Simulation summary

Calculations on La4Cd3Ga in R-3m, rhombohedral with r²SCAN+SOC yield a formation energy from the elements of -0.43 eV atom⁻¹.